Calculated properties

r2SCAN run on NbW (Fd-3m), -3% uniaxial strain along [001], other dimensions held finished: average distance from each atom to its closest neighbor = 2.764 Å, d_min(W–first shell) = 2.764 Å, longest center-to-vertex distance in the W coordination polyhedron = 2.764 Å
HSE06 run on MgCuO2 (Cmme), -1.5% uniaxial strain along [010] finished: V/N = 9 Å³/atom